DFT results

| formula | system | theory | remark | impurity segregation energy with respect to a substitutional lattice site in bulk NiAl (negative if bound) [eV] |
|---|---|---|---|---|
| W substituting for Ni at the Σ5 (310)[001] symmetric tilt grain boundary in CsCl-type NiAl | substituting on the most open Ni site, one solute atom per 0.78 nm² | r²SCAN | not checked against measurements | -1.46 |